Simulation summary

When CsFeUN3 (P21/m) is calculated with DFT (r2SCAN), the electron DOS mass mde is 10 m0, the effective density of states at the conduction band edge at 300 K is 8e+20 per cm³, the ΔE to next CB (same spin) is 0.01 eV, the hole eff. mass is 1.8 m0, the DOS effective mass m*_DOS (holes) is 6.4 m0 and the 300 K effective density of valence-band states NV is 4.1e+20 per cm³.
We ran r²SCAN+rVV10 on Tl2ScGaCl6 (R-3) and found that its electron DOS mass mde is 1.1 m0, its effective density of states at the conduction band edge at 300 K is 3e+19 per cm³, its splitting between the lowest and second-lowest conduction bands is 0.26 eV, its hole eff. mass is 1.3 m0, its DOS effective mass m*_DOS (holes) is 2.6 m0 and its 300 K effective density of valence-band states NV is 1e+20 per cm³.
We ran r²SCAN+rVV10 on KLaPo2 (R-3m) and found that its electron DOS mass mde is 1.5 m0, its effective density of states at the conduction band edge at 300 K is 4.4e+19 per cm³, its splitting between the lowest and second-lowest conduction bands is 0.79 eV, its hole eff. mass is 0.68 m0, its DOS effective mass m*_DOS (holes) is 1.2 m0 and its 300 K effective density of valence-band states NV is 3.3e+19 per cm³.
We ran DFT (r2SCAN) on NaPtUS3 (Cmcm) and found that its electron DOS mass mde is 6.8 m0, its effective density of states at the conduction band edge at 300 K is 4.5e+20 per cm³, its ΔE to next CB (same spin) is 0.00 eV, its hole eff. mass is 3.3 m0, its DOS effective mass m*_DOS (holes) is 11 m0 and its 300 K effective density of valence-band states NV is 8.8e+20 per cm³.
When Ba2AcPaAs4 (P2/m) is calculated with r²SCAN+rVV10, the electron DOS mass mde is 0.59 m0, the effective density of states at the conduction band edge at 300 K is 1.2e+19 per cm³, the splitting between the lowest and second-lowest conduction bands is 0.11 eV, the hole eff. mass is 0.44 m0, the DOS effective mass m*_DOS (holes) is 0.44 m0 and the 300 K effective density of valence-band states NV is 7.3e+18 per cm³.
We ran DFT (r2SCAN) on ammonium beryllium phosphate (Pna21) and found that its electron DOS mass mde is 0.54 m0, its effective density of states at the conduction band edge at 300 K is 1e+19 per cm³, its splitting between the lowest and second-lowest conduction bands is 1.45 eV, its hole eff. mass is 3.9 m0, its DOS effective mass m*_DOS (holes) is 4.5 m0 and its 300 K effective density of valence-band states NV is 2.4e+20 per cm³.
When Cs2PtH4 (P42/mnm) is calculated with DFT (r2SCAN), the electron DOS mass mde is 4.2 m0, the effective density of states at the conduction band edge at 300 K is 2.2e+20 per cm³, the splitting between the lowest and second-lowest conduction bands is 0.00 eV, the hole eff. mass is 17 m0, the DOS effective mass m*_DOS (holes) is 14 m0 and the 300 K effective density of valence-band states NV is 1.3e+21 per cm³.
When SrAgPaS4 (Imma) is calculated with r²SCAN+rVV10, the electron DOS mass mde is 13 m0, the effective density of states at the conduction band edge at 300 K is 1.2e+21 per cm³, the splitting between the lowest and second-lowest conduction bands is 0.00 eV, the hole eff. mass is 1.1 m0, the DOS effective mass m*_DOS (holes) is 1.3 m0 and the 300 K effective density of valence-band states NV is 3.5e+19 per cm³.